formula, symmetry, system, theory, density of states within about 0.4 eV of the Fermi level [states/eV per atom]
hexagonal Ti₃Rh₂In₃, No. 189, "neutral In on the Ti site, 24-atom simulation cell", GGA-PBEsol, 0.662